Calculated properties

Al6P3As2Sb (P3m1) by DFT-LDA -> hole mass (harmonic mean over directions) 0.278 m_e
Bi$_{2}$VSbO$_{8}$ (I-4, tetragonal) by r2SCAN+D3(BJ) -> hole mass (harmonic mean over directions) 1.258 m_e, highest zone-centre vibration of the computed cell 797.3 cm⁻¹